Simulation summary

Task: estimate the LAK + Boltzmann transport with a constant relaxation time result for AgMo6Se8 in R-3 (r2SCAN structure) (remark: the same calculation in r2SCAN missed its lab check on Hall coefficients for a constant mean free path).
Answer: ordinary Hall coefficient for B ∥ a and ω_cτ ≪ 1 at 295 K (R_H < 0 for electrons) -5.04 ×10⁻¹⁰ m³/C, ordinary Hall coefficient R_0 in the low-field limit (T = 295 K, H ∥ c, negative for electrons) -3.58 ×10⁻¹⁰ m³/C and directionally averaged low-field Hall coefficient R_0 at T = 295 K -4.55 ×10⁻¹⁰ m³/C

Task: estimate the HSE06 + Boltzmann transport with a constant relaxation time result for LuAu3 in Pmmn (r2SCAN structure, axes a < c < b) (remark: the same calculation in r2SCAN missed its lab check on Hall coefficients for a constant mean free path; the mean Hall coefficient's sign depends on the scattering that is assumed).
Answer: ordinary Hall coefficient for B ∥ a and ω_cτ ≪ 1 at 295 K (R_H < 0 for electrons) -2.49 ×10⁻¹⁰ m³/C, ordinary R_H (B ∥ b, B → 0, 295 K) -2.80 ×10⁻¹⁰ m³/C, ordinary Hall coefficient R_0 in the low-field limit (T = 295 K, H ∥ c, negative for electrons) 0.177 ×10⁻¹⁰ m³/C and directionally averaged low-field Hall coefficient R_0 at T = 295 K -1.70 ×10⁻¹⁰ m³/C

Task: estimate the r²SCAN + Boltzmann transport with a constant mean free path result for α-PdBi2 (r2SCAN structure, axes b < c < a) (remark: this method missed its lab check).
Answer: directionally averaged low-field Hall coefficient R_0 at T = 295 K 2.22 ×10⁻¹⁰ m³/C

Q: What does LAK + Boltzmann transport with a constant mean free path give for BaSn3 in P63/mmc (r2SCAN structure) (remark: the same calculation in r2SCAN missed its lab check; so anisotropic that a polycrystal's value can lie far from the mean)?
A: The ordinary Hall coefficient for B ∥ a and ω_cτ ≪ 1 at 295 K (R_H < 0 for electrons) is -1.74 ×10⁻¹⁰ m³/C, the ordinary Hall coefficient R_0 in the low-field limit (T = 295 K, H ∥ c, negative for electrons) is -12.2 ×10⁻¹⁰ m³/C and the directionally averaged low-field Hall coefficient R_0 at T = 295 K is -5.23 ×10⁻¹⁰ m³/C.

Q: What does LAK + Boltzmann transport with a constant relaxation time give for Lu5Pt3 in P63/mcm (r2SCAN structure) (remark: the same calculation in r2SCAN missed its lab check on Hall coefficients for a constant mean free path; a component's sign depends on the scattering that is assumed)?
A: The ordinary Hall coefficient for B ∥ a and ω_cτ ≪ 1 at 295 K (R_H < 0 for electrons) is 2.82 ×10⁻¹⁰ m³/C, the ordinary Hall coefficient R_0 in the low-field limit (T = 295 K, H ∥ c, negative for electrons) is 0.617 ×10⁻¹⁰ m³/C and the directionally averaged low-field Hall coefficient R_0 at T = 295 K is 2.08 ×10⁻¹⁰ m³/C.

Task: estimate the PBEsol + Boltzmann transport with a constant relaxation time result for Ti2Ni-type Hf2Co (r2SCAN structure) (remark: the same calculation in r2SCAN missed its lab check on Hall coefficients for a constant mean free path).
Answer: ordinary low-field Hall coefficient R_H at 295 K (negative for electrons) -0.372 ×10⁻¹⁰ m³/C

Task: estimate the PBEsol + Boltzmann transport with a constant mean free path result for YAuPb in F-43m (r2SCAN structure) (remark: the same calculation in r2SCAN missed its lab check; its Fermi surface is small, so slight doping could change this greatly; it has a gap, or nearly one, in some functional, so may be no metal; the mean Hall coefficient's sign depends on the scattering that is assumed).
Answer: ordinary low-field Hall coefficient R_H at 295 K (negative for electrons) -79.0 ×10⁻¹⁰ m³/C

Q: What does r²SCAN + spin-orbit coupling + Boltzmann transport with a constant mean free path give for La5Ru2 in C2/c (r2SCAN structure, axes b < c < a) (remark: the same calculation in r2SCAN missed its lab check)?
A: The directionally averaged low-field Hall coefficient R_0 at T = 295 K is -0.101 ×10⁻¹⁰ m³/C.

Task: estimate the HSE06 + Boltzmann transport with a constant relaxation time result for NiRhAs in P4/nmm (r2SCAN structure) (remark: the same calculation in r2SCAN missed its lab check on Hall coefficients for a constant mean free path).
Answer: ordinary Hall coefficient for B ∥ a and ω_cτ ≪ 1 at 295 K (R_H < 0 for electrons) -2.03 ×10⁻¹⁰ m³/C, ordinary Hall coefficient R_0 in the low-field limit (T = 295 K, H ∥ c, negative for electrons) 3.54 ×10⁻¹⁰ m³/C and directionally averaged low-field Hall coefficient R_0 at T = 295 K -0.174 ×10⁻¹⁰ m³/C

Task: estimate the LAK + Boltzmann transport with a constant mean free path result for NaPd3H2 in Cmmm (r2SCAN structure, axes c < a < b) (remark: the same calculation in r2SCAN missed its lab check; the mean Hall coefficient's sign depends on the scattering that is assumed; so anisotropic that a polycrystal's value can lie far from the mean).
Answer: ordinary Hall coefficient for B ∥ a and ω_cτ ≪ 1 at 295 K (R_H < 0 for electrons) 0.123 ×10⁻¹⁰ m³/C, ordinary R_H (B ∥ b, B → 0, 295 K) 0.483 ×10⁻¹⁰ m³/C, ordinary Hall coefficient R_0 in the low-field limit (T = 295 K, H ∥ c, negative for electrons) -0.373 ×10⁻¹⁰ m³/C and directionally averaged low-field Hall coefficient R_0 at T = 295 K 0.078 ×10⁻¹⁰ m³/C

Task: estimate the HSE06 + Boltzmann transport with a constant mean free path result for LaRh2Ge2 in I4/mmm (r2SCAN structure) (remark: the same calculation in r2SCAN missed its lab check; a component's sign depends on the scattering that is assumed; so anisotropic that a polycrystal's value can lie far from the mean).
Answer: ordinary Hall coefficient for B ∥ a and ω_cτ ≪ 1 at 295 K (R_H < 0 for electrons) 4.18 ×10⁻¹⁰ m³/C, ordinary Hall coefficient R_0 in the low-field limit (T = 295 K, H ∥ c, negative for electrons) -2.37 ×10⁻¹⁰ m³/C and directionally averaged low-field Hall coefficient R_0 at T = 295 K 2.00 ×10⁻¹⁰ m³/C

Task: estimate the LAK + Boltzmann transport with a constant relaxation time result for YCoIn5 in P4/mmm (r2SCAN structure) (remark: the same calculation in r2SCAN missed its lab check on Hall coefficients for a constant mean free path).
Answer: ordinary Hall coefficient for B ∥ a and ω_cτ ≪ 1 at 295 K (R_H < 0 for electrons) 2.61 ×10⁻¹⁰ m³/C, ordinary Hall coefficient R_0 in the low-field limit (T = 295 K, H ∥ c, negative for electrons) -3.42 ×10⁻¹⁰ m³/C and directionally averaged low-field Hall coefficient R_0 at T = 295 K 0.602 ×10⁻¹⁰ m³/C

Task: estimate the r²SCAN + Boltzmann transport with a constant mean free path result for Ni2VGa in Fm-3m (r2SCAN structure) (remark: this method missed its lab check; the lattice has imaginary phonons at 295 K in one or more functionals).
Answer: ordinary low-field Hall coefficient R_H at 295 K (negative for electrons) 2.58 ×10⁻¹⁰ m³/C

Q: What does r²SCAN + spin-orbit coupling + Boltzmann transport with a constant relaxation time give for Lu5Ge3C in P63/mcm (r2SCAN structure) (remark: the same calculation in r2SCAN missed its lab check on Hall coefficients for a constant mean free path; so anisotropic that a polycrystal's value can lie far from the mean)?
A: The ordinary Hall coefficient for B ∥ a and ω_cτ ≪ 1 at 295 K (R_H < 0 for electrons) is 10.9 ×10⁻¹⁰ m³/C, the ordinary Hall coefficient R_0 in the low-field limit (T = 295 K, H ∥ c, negative for electrons) is -8.89 ×10⁻¹⁰ m³/C and the directionally averaged low-field Hall coefficient R_0 at T = 295 K is 4.30 ×10⁻¹⁰ m³/C.

Q: What does r²SCAN + Boltzmann transport with a constant relaxation time give for fluorite-type NbH2 in Fm-3m (r2SCAN structure) (remark: this method missed its lab check on Hall coefficients for a constant mean free path)?
A: The ordinary low-field Hall coefficient R_H at 295 K (negative for electrons) is -1.69 ×10⁻¹⁰ m³/C.

Task: estimate the r²SCAN + Boltzmann transport with electron-phonon scattering result for body-centered cubic Rb (remark: this method missed its lab check on Hall coefficients for a constant mean free path).
Answer: ordinary low-field Hall coefficient R_H at 295 K (negative for electrons) -5.90 ×10⁻¹⁰ m³/C and phonon-limited Hall mobility μ_H at 295 K 120 cm2/V·s

Task: estimate the r²SCAN + Boltzmann transport with electron-phonon scattering result for trigonal SrGe2 (remark: this method missed its lab check on Hall coefficients for a constant mean free path; so anisotropic that a polycrystal's value can lie far from the mean).
Answer: ordinary Hall coefficient for B ∥ a and ω_cτ ≪ 1 at 295 K (R_H < 0 for electrons) 153 ×10⁻¹⁰ m³/C, ordinary Hall coefficient R_0 in the low-field limit (T = 295 K, H ∥ c, negative for electrons) 89.8 ×10⁻¹⁰ m³/C, directionally averaged low-field Hall coefficient R_0 at T = 295 K 132 ×10⁻¹⁰ m³/C and phonon-limited Hall mobility at 295 K from direction-averaged transport coefficients 240 cm2/V·s

Task: estimate the r²SCAN + Boltzmann transport with a constant mean free path result for antiperovskite Ti3AlN (r2SCAN structure) (remark: this method missed its lab check; the lattice has imaginary phonons at 295 K in one or more functionals).
Answer: ordinary low-field Hall coefficient R_H at 295 K (negative for electrons) 4.17 ×10⁻¹⁰ m³/C

Q: What does LAK + Boltzmann transport with a constant mean free path give for Ta2Be17 in R-3m (r2SCAN structure) (remark: the same calculation in r2SCAN missed its lab check)?
A: The ordinary Hall coefficient for B ∥ a and ω_cτ ≪ 1 at 295 K (R_H < 0 for electrons) is 4.03 ×10⁻¹⁰ m³/C, the ordinary Hall coefficient R_0 in the low-field limit (T = 295 K, H ∥ c, negative for electrons) is 0.746 ×10⁻¹⁰ m³/C and the directionally averaged low-field Hall coefficient R_0 at T = 295 K is 2.93 ×10⁻¹⁰ m³/C.

Q: What does r²SCAN + Boltzmann transport with electron-phonon scattering give for TiP in P63/mmc (remark: this method missed its lab check on Hall coefficients for a constant mean free path)?
A: The ordinary Hall coefficient for B ∥ a and ω_cτ ≪ 1 at 295 K (R_H < 0 for electrons) is 0.809 ×10⁻¹⁰ m³/C, the ordinary Hall coefficient R_0 in the low-field limit (T = 295 K, H ∥ c, negative for electrons) is -2.28 ×10⁻¹⁰ m³/C and the directionally averaged low-field Hall coefficient R_0 at T = 295 K is -0.220 ×10⁻¹⁰ m³/C.

Task: estimate the r²SCAN + Boltzmann transport with a constant mean free path result for GaNb4S8 in F-43m (r2SCAN structure) (remark: this method missed its lab check).
Answer: ordinary low-field Hall coefficient R_H at 295 K (negative for electrons) -9.33 ×10⁻¹⁰ m³/C

Task: estimate the LAK + Boltzmann transport with a constant relaxation time result for Y2Ir3Ge5 in Ibam (r2SCAN structure, axes c < a < b) (remark: the same calculation in r2SCAN missed its lab check on Hall coefficients for a constant mean free path).
Answer: ordinary Hall coefficient for B ∥ a and ω_cτ ≪ 1 at 295 K (R_H < 0 for electrons) 4.93 ×10⁻¹⁰ m³/C, ordinary R_H (B ∥ b, B → 0, 295 K) -0.575 ×10⁻¹⁰ m³/C, ordinary Hall coefficient R_0 in the low-field limit (T = 295 K, H ∥ c, negative for electrons) 14.7 ×10⁻¹⁰ m³/C and directionally averaged low-field Hall coefficient R_0 at T = 295 K 6.36 ×10⁻¹⁰ m³/C

Q: What does HSE06 + Boltzmann transport with a constant relaxation time give for Rh2P in Fm-3m (r2SCAN structure) (remark: the same calculation in r2SCAN missed its lab check on Hall coefficients for a constant mean free path)?
A: The ordinary low-field Hall coefficient R_H at 295 K (negative for electrons) is 1.99 ×10⁻¹⁰ m³/C.

Q: What does r²SCAN + Boltzmann transport with a constant relaxation time give for CaAuAl in Pnma (r2SCAN structure, axes b < a < c) (remark: this method missed its lab check on Hall coefficients for a constant mean free path)?
A: The ordinary Hall coefficient for B ∥ a and ω_cτ ≪ 1 at 295 K (R_H < 0 for electrons) is 3.15 ×10⁻¹⁰ m³/C, the ordinary R_H (B ∥ b, B → 0, 295 K) is -1.48 ×10⁻¹⁰ m³/C, the ordinary Hall coefficient R_0 in the low-field limit (T = 295 K, H ∥ c, negative for electrons) is 2.81 ×10⁻¹⁰ m³/C and the directionally averaged low-field Hall coefficient R_0 at T = 295 K is 1.49 ×10⁻¹⁰ m³/C.

Task: estimate the r²SCAN + spin-orbit coupling + Boltzmann transport with a constant relaxation time result for β-Sr2GeN2 (r2SCAN structure, axes a < b < c) (remark: the same calculation in r2SCAN missed its lab check on Hall coefficients for a constant mean free path; its Fermi surface is small, so slight doping could change this greatly; the mean Hall coefficient's sign depends on the scattering that is assumed; so anisotropic that a polycrystal's value can lie far from the mean).
Answer: ordinary Hall coefficient for B ∥ a and ω_cτ ≪ 1 at 295 K (R_H < 0 for electrons) 269 ×10⁻¹⁰ m³/C, ordinary R_H (B ∥ b, B → 0, 295 K) 32.5 ×10⁻¹⁰ m³/C, ordinary Hall coefficient R_0 in the low-field limit (T = 295 K, H ∥ c, negative for electrons) -131 ×10⁻¹⁰ m³/C and directionally averaged low-field Hall coefficient R_0 at T = 295 K 56.8 ×10⁻¹⁰ m³/C

Q: What does r²SCAN + Boltzmann transport with a constant relaxation time give for skutterudite LaOs4Sb12 (r2SCAN structure) (remark: this method missed its lab check on Hall coefficients for a constant mean free path)?
A: The ordinary low-field Hall coefficient R_H at 295 K (negative for electrons) is 25.2 ×10⁻¹⁰ m³/C.

Task: estimate the r²SCAN + spin-orbit coupling + Boltzmann transport with a constant relaxation time result for rock salt TaC (r2SCAN structure) (remark: the same calculation in r2SCAN missed its lab check on Hall coefficients for a constant mean free path).
Answer: ordinary low-field Hall coefficient R_H at 295 K (negative for electrons) -1.05 ×10⁻¹⁰ m³/C

Task: estimate the LAK + Boltzmann transport with a constant mean free path result for MgRh6P4 in P-6m2 (r2SCAN structure) (remark: the same calculation in r2SCAN missed its lab check; the mean Hall coefficient's sign depends on the scattering that is assumed).
Answer: ordinary Hall coefficient for B ∥ a and ω_cτ ≪ 1 at 295 K (R_H < 0 for electrons) -3.37 ×10⁻¹⁰ m³/C, ordinary Hall coefficient R_0 in the low-field limit (T = 295 K, H ∥ c, negative for electrons) 6.72 ×10⁻¹⁰ m³/C and directionally averaged low-field Hall coefficient R_0 at T = 295 K -0.008 ×10⁻¹⁰ m³/C

Q: What does PBEsol + Boltzmann transport with a constant mean free path give for C14 HfAl2 in P63/mmc (r2SCAN structure) (remark: the same calculation in r2SCAN missed its lab check; a component's sign depends on the scattering that is assumed)?
A: The ordinary Hall coefficient for B ∥ a and ω_cτ ≪ 1 at 295 K (R_H < 0 for electrons) is 6.96 ×10⁻¹⁰ m³/C, the ordinary Hall coefficient R_0 in the low-field limit (T = 295 K, H ∥ c, negative for electrons) is 4.29 ×10⁻¹⁰ m³/C and the directionally averaged low-field Hall coefficient R_0 at T = 295 K is 6.07 ×10⁻¹⁰ m³/C.

Q: What does PBEsol + Boltzmann transport with a constant mean free path give for HfPtAl in P-62m (r2SCAN structure) (remark: the same calculation in r2SCAN missed its lab check; so anisotropic that a polycrystal's value can lie far from the mean)?
A: The ordinary Hall coefficient for B ∥ a and ω_cτ ≪ 1 at 295 K (R_H < 0 for electrons) is 5.02 ×10⁻¹⁰ m³/C, the ordinary Hall coefficient R_0 in the low-field limit (T = 295 K, H ∥ c, negative for electrons) is 4.63 ×10⁻¹⁰ m³/C and the directionally averaged low-field Hall coefficient R_0 at T = 295 K is 4.89 ×10⁻¹⁰ m³/C.

Task: estimate the HSE06 + Boltzmann transport with a constant relaxation time result for Mg3Ru2 in P4132 (r2SCAN structure) (remark: the same calculation in r2SCAN missed its lab check on Hall coefficients for a constant mean free path; the mean Hall coefficient's sign depends on the scattering that is assumed).
Answer: ordinary low-field Hall coefficient R_H at 295 K (negative for electrons) -2.12 ×10⁻¹⁰ m³/C

Task: estimate the PBEsol + Boltzmann transport with a constant relaxation time result for B11 ZrAg in P4/nmm (r2SCAN structure) (remark: the same calculation in r2SCAN missed its lab check on Hall coefficients for a constant mean free path; a component's sign depends on the scattering that is assumed).
Answer: ordinary Hall coefficient for B ∥ a and ω_cτ ≪ 1 at 295 K (R_H < 0 for electrons) 1.34 ×10⁻¹⁰ m³/C, ordinary Hall coefficient R_0 in the low-field limit (T = 295 K, H ∥ c, negative for electrons) 0.980 ×10⁻¹⁰ m³/C and directionally averaged low-field Hall coefficient R_0 at T = 295 K 1.22 ×10⁻¹⁰ m³/C